Calculated properties

Calculations on DyRu₂Zn₂₀ (space group No. 227) with DFT-r2SCAN yield an enthalpy of formation of -0.21 eV atom⁻¹.